DFT results

Calculations on Al3CoCu3Ni2Zn3 (Cmm2) with hybrid DFT (HSE06) yield a calculated electronic band gap of 0.00 eV.
With r2SCAN+D3(BJ)-ATM, we obtain for Ag2GaInSe2Te2 (C2) a calculated electronic band gap of 0.67 eV.